DFT results

At the GGA-PBEsol level, Cd4HgS5 [P3m1] shows a formation energy of -0.5 eV/atom.

At the PBE+D3(BJ) level, ordered HfS1.8Se0.2 [No. 156] shows a formation energy of -1.7 eV/atom.

At the GGA-PBEsol level, ordered Sn0.2Si0.8C [No. 82] shows a formation energy of 0.0 eV/atom.

According to LAK, Mg10CdPb [P-62m] (remark: doubtful: it includes the strain energy of another functional's geometry) has a formation energy of 0.0 eV/atom.